{"compound": "Na-Ga codoped zincblende ZnO with 16.7% and 16.7% of the cations replaced, respectively", "system": "fully relaxed Zn₃₂Na₈Ga₈O₄₈ supercell, one special quasi-random structure", "method": "DFT (LDA)", "remark": "not checked against measurements", "relative energy with respect to the wurtzite phase [meV per formula unit]": -0.8}
{"compound": "layered hexagonal (held flat) Zn0.67Mg0.33O with Al on 8.33% of the cation sites and compensating vacancies on 4.17% of the cation sites", "system": "stress-free, one quasi-random Zn26Mg16Al4O48 cell", "method": "r2SCAN+rVV10", "remark": "not checked against measurements", "relative energy with respect to the wurtzite phase [meV per formula unit]": 3.9}
{"compound": "layered hexagonal AlN alloyed with B and Gd (12.5% and 12.5% of the cation sublattice, respectively), flat layers imposed", "system": "fully relaxed Al₃₆B₆Gd₆N₄₈ supercell, one special quasi-random structure", "method": "DFT (LDA)", "remark": "not checked against measurements", "relative energy with respect to the wurtzite phase [meV per formula unit]": 255.6}
{"compound": "AlN:Ti,C (layered hexagonal, planarity enforced, Ti = 8.33% of cations, C = 8.33% of anions)", "system": "fully relaxed Al₄₄Ti₄C₄N₄₄ supercell, one special quasi-random structure", "method": "DFT (LDA)", "remark": "not checked against measurements", "relative energy with respect to the wurtzite phase [meV per formula unit]": 126.2}
{"compound": "zb-Zn₀.₆₇Mg₀.₃₃O:Hf with Hf on 4.17% of cation sites and compensating cation vacancies on 4.17%", "system": "fully relaxed Zn₂₈Mg₁₆Hf₂O₄₈ supercell, one special quasi-random structure", "method": "r2SCAN+rVV10", "remark": "not checked against measurements", "relative energy with respect to the wurtzite phase [meV per formula unit]": 36.1}
{"compound": "Zn-Ti codoped zincblende Al₀.₆₇Sc₀.₃₃N with 2.08% and 2.08% of the cations replaced, respectively", "system": "fully relaxed Al₃₀Sc₁₆TiZnN₄₈ supercell, one special quasi-random structure", "method": "DFT (LDA)", "remark": "not checked against measurements", "relative energy with respect to the wurtzite phase [meV per formula unit]": 108.9}
{"compound": "AlN:Si,C (layered hexagonal, planarity enforced, Si = 8.33% of cations, C = 8.33% of anions)", "system": "fully relaxed Al₄₄Si₄C₄N₄₄ supercell, one special quasi-random structure", "method": "r2SCAN+rVV10", "remark": "not checked against measurements", "relative energy with respect to the wurtzite phase [meV per formula unit]": 272.4}
{"compound": "layered hexagonal ZnO with Y donors on 8.33% of the cation sublattice and compensating metal-site vacancies on 4.17% of it, flat layers imposed", "system": "fully relaxed Zn₄₂Y₄O₄₈ supercell, one special quasi-random structure", "method": "r2SCAN+rVV10", "remark": "not checked against measurements", "relative energy with respect to the wurtzite phase [meV per formula unit]": 110.0}
{"compound": "layered hexagonal (held flat) AlN with Mg on 12.5% of the cation sites and Zr on 12.5% of the cation sites, with the dopants confined to every second basal plane", "system": "stress-free, Al36Mg6Zr6N48 cell", "method": "DFT (LDA)", "remark": "not checked against measurements", "relative energy with respect to the wurtzite phase [meV per formula unit]": 113.3}
{"compound": "zinc blende AlN with Be on 8.33% of the cation sites and Ti on 8.33% of the cation sites", "system": "stress-free, one quasi-random Al40Be4Ti4N48 cell", "method": "DFT (r2SCAN)", "remark": "not checked against measurements", "relative energy with respect to the wurtzite phase [meV per formula unit]": 35.2}
{"compound": "sphalerite-type Al₀.₆₇Sc₀.₃₃N with 2.08% Si occupancy of the cation sites and 2.08% C occupancy of the anion sites", "system": "fully relaxed Al₃₁Sc₁₆SiCN₄₇ supercell, one special quasi-random structure", "method": "DFT (r2SCAN)", "remark": "not checked against measurements", "relative energy with respect to the wurtzite phase [meV per formula unit]": 98.8}
{"compound": "layered hexagonal Al₀.₆₇Sc₀.₃₃N alloyed with Ca and Si (8.33% and 8.33% of the cation sublattice, respectively), flat layers imposed", "system": "fully relaxed Al₂₄Sc₁₆Si₄Ca₄N₄₈ supercell, one special quasi-random structure", "method": "DFT (r2SCAN)", "remark": "not checked against measurements", "relative energy with respect to the wurtzite phase [meV per formula unit]": 121.2}